Calculated properties

| crystal | symmetry | case | method | vacuum work function [eV] |
|---|---|---|---|---|
| hexagonal Ca2Cu3Ga (10-10) | No. 194 | t_film = 4.6 Å | HSE06 hybrid DFT | 2.63 |
| MgYAuAg | - | thin (110)-oriented layer, about 7 Å thick, with mercury in place of the outermost silver | DFT-LDA | 3.07 |
| tetragonal Pt3Cu (110) | No. 123 | t_film = 7.7 Å | HSE06 hybrid DFT | 5.44 |
| YMn2GeSi | - | thin (100)-oriented layer, about 8 Å thick, with rhenium in place of the outermost manganese | r2SCAN meta-GGA | 4.44 |
| tetragonal Y4ScAu5 (110) | No. 123 | t_film = 7.4 Å | GGA-PBEsol | 3.39 |
| rhombohedral La2IrAg (11-20) | No. 166 | t_film = 6.3 Å | r2SCAN+SOC | 3.00 |
| tetragonal BaZrIr (100) | No. 129 | t_film = 14.0 Å | r2SCAN meta-GGA | 2.68 |
| SrPtAuSn2 | - | (100) film, about 9 Å thick (on the ordered crystal's own axes) | r2SCAN meta-GGA | 4.00 |
| monoclinic W6Mo (100) | No. 12 | t_film = 9.0 Å | r2SCAN meta-GGA | 4.26 |
| tetragonal MnPd2Ga (100) | No. 139 | t_film = 7.9 Å | r2SCAN meta-GGA | 4.37 |
| CaBe2Ge2-type SrPd2Sb2 (100) | - | t_film = 11.6 Å | r2SCAN meta-GGA | 4.03 |
| cubic SrPdSi (001) | No. 198 | t_film = 13.0 Å | r2SCAN meta-GGA | 3.22 |